| Formula | Symmetry | Theory | Remark | net magnetic moment μ [Bohr magnetons per atom] |
|---|---|---|---|---|
| Ti₂Th₂AlCsO₁₀ | P2₁/c, No. 14 | r²SCAN | - | 0.00 |
| Ag₂Y₅Sb | I4/mcm, No. 140 | r2SCAN+rVV10 | - | 0.00 |
| Th2HfC2Se2 | I41/acd | r²SCAN | - | 0.00 |
| TiHf₅Li₁₂N₁₂ | P1, No. 1 | r2SCANh | - | 0.00 |
| BiTeOF₇ | P-1, No. 2 | HSEsol | - | 0.00 |
| Ruddlesden–Popper Al₂Nd₂SrO₇ | - | HSE | 4f moments left out | 0.00 |
| Ti₄ZnLiO₈ | F-43m, No. 216 | r²SCAN | the magnetic order is undecided | 0.17 |
| Y5Co4Al3 | Pmc21 | r²SCAN | - | 0.00 |
| Al₁₉Ti₃Zr₂Sc₄ | Pmmm, No. 47 | r²SCAN | the magnetic order is undecided | 0.03 |
| AlBeY₂BO₇ | P2₁, No. 4 | r²SCAN | - | 0.00 |
| Rh₄NbSb | I4/mmm, No. 139 | r²SCAN | - | 0.00 |
| Cr₄AlNiTe₈ | F-43m, No. 216 | r²SCAN | - | 0.80 |
| Au₂Mn₃MgTe₁₂ | P2₁, No. 4 | r²SCAN | the magnetic order is undecided | 0.00 |
| CaSnTe2 | R-3m | r2SCAN+rVV10 | - | 0.00 |
| Ta₂BiS₄ | R32, No. 155 | r2SCAN+rVV10 | - | 0.00 |
| Hf₁₅Ca₁₆TeO₄₈ | P-1, No. 2 | GGA-PBEsol | - | 0.00 |